First-principles data

a free-standing (111) film of 5 cation layers cut from polar orthorhombic (Pca21) ZrO2, polar axis c, at -3% biaxial strain, with 1 × (OH⁻ added on the positive face and H⁺ added on the negative face) per 43 Å² cell | LDA on r2SCAN+rVV10 geometries (remark: not checked against measurements; rough, as the bare film leaves this phase) | total-energy change per pair of compensating surface charges, relative to the bare film, with H2O consumed (negative if favored): -1.482 eV
a free-standing (001) film of 6 cation layers cut from polar orthorhombic (Pca21) HfO2, polar axis c, with 1 × (NH2⁻ added on the positive face and H⁺ added on the negative face) per 26 Å² cell | LDA on r2SCAN+rVV10 geometries (remark: not checked against measurements; rough, as the bare film leaves this phase) | total-energy change per pair of compensating surface charges, relative to the bare film, with NH3 consumed (negative if favored): -0.943 eV